First-principles data

- reaction [Hf(OH)4(H2O)2] + C6H9NO6 ⇌ [Hf(C6H6NO6)(OH)(H2O)3] + 2 H2O in aqueous solution, ligand, in any protonation state: nitrilotriacetate: r2SCAN-D4/SMD//B3LYP-D4 with no outer waters (remark: not checked against measurements, and ωB97M-V/SMD's mean absolute error on binding constants is 9.3 log units) base-10 logarithm of the equilibrium constant at 25 °C 19.9
- the aqueous equilibrium [TaO(OH)3(H2O)2] + C6H6O3 ⇌ [Ta(C6H5O3)(OH)4] + 2 H2O, ligand, in any protonation state: maltolate: PBE0-D3(BJ)/SMD//B3LYP-D4 with no outer waters (remark: not checked against measurements, and ωB97M-V/SMD's mean absolute error on binding constants is 9.3 log units) base-10 logarithm of the equilibrium constant at 25 °C 9.7
- reaction [TiO(C3H2O4)(OH)2]²⁻ + C3H4O4 ⇌ [Ti(C3H2O4)2(OH)2]²⁻ + H2O in aqueous solution, ligand, in any protonation state: malonate: PBE0-D3(BJ)/SMD//B3LYP-D4 with 12 explicit outer waters (remark: not checked against measurements, and ωB97M-V/SMD's mean absolute error on binding constants is 2.5 log units) base-10 logarithm of the equilibrium constant at 25 °C 9.7
- displacement of 2 H2O from [Ti(C5H7O2)(OH)(H2O)3]²⁺(aq) by C5H8O2(aq) to form [Ti(C5H7O2)2(H2O)2]²⁺(aq), ligand, in any protonation state: acetylacetonate: ωB97M-V/C-PCM//B3LYP-D4 with no outer waters (remark: not checked against measurements, and ωB97M-V/SMD's mean absolute error on binding constants is 9.3 log units) base-10 logarithm of the equilibrium constant at 25 °C 1.7
- the aqueous equilibrium [MoO4]²⁻ + C6H6O ⇌ [MoO3(C6H5O)(OH)]²⁻, ligand, in any protonation state: phenolate: r2SCAN-D4/SMD//B3LYP-D4 with no outer waters (remark: not checked against measurements, and ωB97M-V/SMD's mean absolute error on binding constants is 9.3 log units) base-10 logarithm of the equilibrium constant at 25 °C -6.7
- formation of [WO2(C4H4O5)(OH)]⁻ and H2O from [WO3(OH)]⁻ and C4H6O5 in aqueous media, ligand, in any protonation state: L-malate: ωB97M-V/SMD//B3LYP-D4 with 12 explicit outer waters plus a DLPNO-CCSD(T) correction found without them (remark: not checked against measurements, and ωB97M-V/SMD's mean absolute error on binding constants is 2.5 log units) base-10 logarithm of the equilibrium constant at 25 °C 9.0
- aqueous ligand substitution [TeO(OH)2(H2O)] + H3PO4 → [Te(H2PO4)(OH)3] + H2O, ligand, in any protonation state: phosphate: LC-ωPBE-D3(BJ)/SMD//B3LYP-D4 with no outer waters (remark: not checked against measurements, and ωB97M-V/SMD's mean absolute error on binding constants is 9.3 log units) base-10 logarithm of the equilibrium constant at 25 °C 4.6
- equilibrium [Ge(OH)5]⁻ + C2H6O2 ⇌ [Ge(C2H4O2)(OH)3]⁻ + 2 H2O in aqueous solution, ligand, in any protonation state: ethylene glycol: ωB97M-V/SMD//B3LYP-D4 with 12 explicit outer waters plus a DLPNO-CCSD(T) correction found without them (remark: not checked against measurements, and ωB97M-V/SMD's mean absolute error on binding constants is 2.5 log units) base-10 logarithm of the equilibrium constant at 25 °C 4.3